Simulation summary

Q: What does DFT-HSE06 give for Cs₂Pb₂I₃Br₃ (Pmc2₁)?
A: The mixing enthalpy with respect to Pnma CsPbBr₃ and Pnma CsPbI₃ is 10.40 meV/atom.